Simulation summary

We ran r2SCAN, from the optical spectrum on Zr10Sn3Bi3 (P-62m) and found that its ωp,intra is 2.35 eV.

When RbTbSe2 (R-3m) is calculated with r2SCAN, the ρ is 5.42 g cm⁻³ and the energy relative to the most stable decomposition products is -188 meV/atom.

When Cd1 Te3 Zn2 (Cc) is calculated with r2SCAN+rVV10, the atomic volume is 30.2 Å³/atom.

We ran time-dependent r2SCAN on C2 Fe1 Y2 (C2/m) and found that its main EELS peak energy (TDDFT) is 17.0 eV.